First-principles data

Task: estimate the MACE-MPA-0 (machine-learned potential) result for Cs$_{4}$Cd$_{2}$SeS$_{3}$ (space group Cm).
Answer: polycrystalline shear modulus in the Voigt-Reuss-Hill approximation 6.33 GPa, Hill-averaged Young's modulus 17.11 GPa, max. Γ phonon freq. (computed cell) 245.4 cm⁻¹, energy relative to the composition-weighted average of Cs$_{2}$CdS$_{2}$ and Cs$_{2}$CdSe$_{2}$ in their Ibam forms -1.115 meV/atom, Poisson's ratio from the Hill-averaged bulk and shear moduli 0.352 and longitudinal wave speed c$_{L}$ in a polycrystal 2.573 km s⁻¹

Q: What does PET-MAD-S 1.6 (machine-learned potential) give for Cs2Ag2TiS4 (space group C222)?
A: The polycrystalline shear modulus in the Voigt-Reuss-Hill approximation is 14.63 GPa, the Hill-averaged Young's modulus is 36.70 GPa, the Poisson's ratio from the Hill-averaged bulk and shear moduli is 0.254, the longitudinal wave speed c$_{L}$ in a polycrystal is 3.213 km s⁻¹, the polycrystalline shear wave velocity is 1.844 km s⁻¹ and the Debye temperature Θ$_{D}$ from the average sound velocity is 200.3 K.

Q: What does GGA-PBEsol give for Sn$_{2}$GeSTe$_{2}$ (space group P3m1)?
A: The polycrystalline shear modulus in the Voigt-Reuss-Hill approximation is 26.15 GPa, the Hill-averaged Young's modulus is 65.31 GPa, the stiffness matrix element C11 is 88.16 GPa, the stiffness matrix element C12 is 25.23 GPa and the stiffness matrix element C13 is 29.71 GPa.

Q: What does PET-OMAD-S (machine-learned potential) give for Rb$_{2}$LuGaBr$_{5}$Cl (space group P1) (remark: doubtful: the cell is unstable against strain in DFT)?
A: The polycrystalline shear modulus in the Voigt-Reuss-Hill approximation is 8.29 GPa, the Hill-averaged Young's modulus is 21.69 GPa, the Poisson's ratio from the Hill-averaged bulk and shear moduli is 0.309, the longitudinal wave speed c$_{L}$ in a polycrystal is 2.659 km s⁻¹, the polycrystalline shear wave velocity is 1.399 km s⁻¹ and the Debye temperature Θ$_{D}$ from the average sound velocity is 144.7 K.

Q: What does MACE-MPA-0 (machine-learned potential) give for LuZnPO (space group R-3m)?
A: The polycrystalline shear modulus in the Voigt-Reuss-Hill approximation is 53.34 GPa, the Hill-averaged Young's modulus is 137.8 GPa, the stiffness matrix element C11 is 190.0 GPa, the stiffness matrix element C12 is 75.62 GPa, the stiffness matrix element C13 is 65.41 GPa and the stiffness matrix element C33 is 197.3 GPa.

Q: What does MACE-MPA-0 (machine-learned potential) give for AgMn2GaTe4 (space group I-42m) (remark: not the ground state)?
A: The polycrystalline shear modulus in the Voigt-Reuss-Hill approximation is 12.96 GPa, the Hill-averaged Young's modulus is 34.95 GPa, the stiffness matrix element C11 is 48.93 GPa, the stiffness matrix element C12 is 33.19 GPa, the stiffness matrix element C13 is 33.33 GPa and the stiffness matrix element C33 is 48.26 GPa.

Q: What does GGA-PBEsol give for Ti$_{3}$Nb$_{3}$Ir$_{2}$ (space group R32)?
A: The polycrystalline shear modulus in the Voigt-Reuss-Hill approximation is 84.54 GPa, the Hill-averaged Young's modulus is 224.0 GPa, the stiffness matrix element C11 is 320.1 GPa, the stiffness matrix element C12 is 153.4 GPa, the stiffness matrix element C13 is 167.4 GPa and the stiffness matrix element C33 is 303.6 GPa.

Q: What does r²SCAN give for Sr2Mn2SnGe (space group Imma) (remark: not the ground state; doubtful)?
A: The polycrystalline shear modulus in the Voigt-Reuss-Hill approximation is 29.79 GPa, the Hill-averaged Young's modulus is 72.50 GPa, the max. Γ phonon freq. (computed cell) is 189.4 cm⁻¹, the Poisson's ratio from the Hill-averaged bulk and shear moduli is 0.217, the longitudinal wave speed c$_{L}$ in a polycrystal is 4.089 km s⁻¹ and the polycrystalline shear wave velocity is 2.458 km s⁻¹.

Q: What does PET-OMAD-S (machine-learned potential) give for Ca$_{4}$SeS$_{5}$ (space group Cm)?
A: The polycrystalline shear modulus in the Voigt-Reuss-Hill approximation is 15.34 GPa, the Hill-averaged Young's modulus is 41.67 GPa, the Poisson's ratio from the Hill-averaged bulk and shear moduli is 0.358, the longitudinal wave speed c$_{L}$ in a polycrystal is 4.804 km s⁻¹, the polycrystalline shear wave velocity is 2.257 km s⁻¹ and the Debye temperature Θ$_{D}$ from the average sound velocity is 269.8 K.

Q: What does GGA-PBEsol give for Ga$_{2}$Al$_{2}$N$_{3}$P (space group Cmm2)?
A: The polycrystalline shear modulus in the Voigt-Reuss-Hill approximation is 83.03 GPa, the Hill-averaged Young's modulus is 210.4 GPa, the Poisson's ratio from the Hill-averaged bulk and shear moduli is 0.267, the estimated Vickers hardness (empirical correlation) is 12.54 GPa and the longitudinal wave speed c$_{L}$ in a polycrystal is 7.827 km s⁻¹.

Task: estimate the GGA-PBEsol result for CaZnC$_{2}$N$_{4}$ (space group R-3m) (1:1 superlattice).
Answer: polycrystalline shear modulus in the Voigt-Reuss-Hill approximation 15.87 GPa, Hill-averaged Young's modulus 45.09 GPa, stiffness matrix element C11 96.94 GPa, stiffness matrix element C12 73.63 GPa, stiffness matrix element C13 71.39 GPa and stiffness matrix element C33 305.5 GPa

Q: What does rigid-ion Morse (force field) give for CaNi$_{2}$Sn$_{2}$O$_{7}$ (space group I4/mmm) (remark: not the ground state)?
A: The polycrystalline shear modulus in the Voigt-Reuss-Hill approximation is 79.59 GPa, the Hill-averaged Young's modulus is 204.6 GPa, the stiffness matrix element C11 is 303.5 GPa, the stiffness matrix element C12 is 151.5 GPa, the stiffness matrix element C13 is 87.56 GPa and the stiffness matrix element C33 is 213.4 GPa.

Task: estimate the SevenNet-l3i5 (machine-learned potential) result for AgAl$_{5}$ (space group P-1).
Answer: polycrystalline shear modulus in the Voigt-Reuss-Hill approximation 10.21 GPa, Hill-averaged Young's modulus 29.12 GPa, Poisson's ratio from the Hill-averaged bulk and shear moduli 0.426, longitudinal wave speed c$_{L}$ in a polycrystal 4.454 km s⁻¹, polycrystalline shear wave velocity 1.601 km s⁻¹ and Debye temperature Θ$_{D}$ from the average sound velocity 211.2 K

Q: What does PET-OMAD-S (machine-learned potential) give for KGeAs (space group P6$_{3}$mc)?
A: The polycrystalline shear modulus in the Voigt-Reuss-Hill approximation is 20.51 GPa, the Hill-averaged Young's modulus is 50.91 GPa, the stiffness matrix element C11 is 63.96 GPa, the stiffness matrix element C12 is 22.12 GPa, the stiffness matrix element C13 is 18.37 GPa and the stiffness matrix element C33 is 51.50 GPa.

Task: estimate the PET-MAD-S 1.6 (machine-learned potential) result for In$_{3}$PBi$_{2}$ (space group P3m1).
Answer: polycrystalline shear modulus in the Voigt-Reuss-Hill approximation 18.90 GPa, Hill-averaged Young's modulus 49.03 GPa, stiffness matrix element C11 67.78 GPa, stiffness matrix element C12 27.57 GPa, stiffness matrix element C13 24.16 GPa and stiffness matrix element C33 75.48 GPa

Task: estimate the PET-OMAD-S (machine-learned potential) result for Cs$_{3}$Ag$_{3}$As$_{2}$ (space group R-3m).
Answer: polycrystalline shear modulus in the Voigt-Reuss-Hill approximation 7.99 GPa, Hill-averaged Young's modulus 21.19 GPa, stiffness matrix element C11 31.89 GPa, stiffness matrix element C12 10.26 GPa, stiffness matrix element C13 15.28 GPa and stiffness matrix element C33 39.62 GPa